According to r2SCAN with HSE06 band edges, C on O's site in Mg3(BO3)2 (Pnnm) (site 4g at 0.25 0.68 0, in the growth that favours it most) (remark: further charges may be stable) has a formation energy E_f of the defect with charge +2 for a Fermi level at the top of the valence band of 0.04 eV.

At the r2SCAN+rVV10 with HSE06 band edges level, Sn on Te's site in Te2SO7 (Pmn21) (in the growth that favours it most) (remark: further charges may be stable; The perfect crystal gains by a distortion that a defect or a carrier set off in another calculation, so it is probably unstable at 0 K, and these numbers are for the undistorted form) shows a formation energy E_f of the defect with charge 0 for a Fermi level at the top of the valence band of 0.49 eV.

According to r2SCAN with HSE06 band edges, an antimony dopant on a tin site in NaSn2P3O12 (R-3c, No. 167) (in the growth environment that most promotes this defect) has a formation energy E_f of the defect with charge 0 for a Fermi level at the top of the valence band of 1.05 eV.

At the r2SCAN+rVV10 with HSE06 band edges level, a nitrogen dopant on a tellurium site in As2TeSe2 (C2/m, No. 12) (in the growth environment that most promotes this defect) shows a formation energy E_f of the defect with charge -1 for a Fermi level at the top of the valence band of 3.14 eV.

At the r2SCAN with HSE06 band edges level, a sulfur dopant on a fluorine site in KBOF2 (P21/c, No. 14) (Wyckoff position 4e (0.09, 0.72, 0.37), at the chemical potential limit most favorable to the defect) shows a formation energy E_f of the defect with charge +2 for a Fermi level at the top of the valence band of -1.82 eV and a formation energy E_f of the defect with charge +1 for a Fermi level at the top of the valence band of -0.36 eV.

According to r2SCAN with HSE06 band edges, a molybdenum dopant on a rhenium site in ReBa2LiN4 (P21/m, No. 11) (in the growth environment that most promotes this defect) has a formation energy E_f of the defect with charge 0 for a Fermi level at the top of the valence band of 1.44 eV and a formation energy E_f of the defect with charge -1 for a Fermi level at the top of the valence band of 2.40 eV.

At the r2SCAN+rVV10 with HSE06 band edges level, F on O's site in C6H6NNaO3S (P21/c) (site 4e at 0.09 0.24 0.46, in equilibrium with the phases into which the crystal would decompose) shows a formation energy E_f of the defect with charge +1 for a Fermi level at the top of the valence band of 0.74 eV.

According to r2SCAN with HSE06 band edges, Mo on As's site in Ag2CuAsO4 (P1) (in the growth that favours it most) (remark: further charges may be stable) has a formation energy E_f of the defect with charge +1 for a Fermi level at the top of the valence band of -0.10 eV and a formation energy E_f of the defect with charge 0 for a Fermi level at the top of the valence band of 0.89 eV.